Computed values

O3-NaTiO2 (space group R-3m)
functional: LDA
volume: 10.0 Å³/atom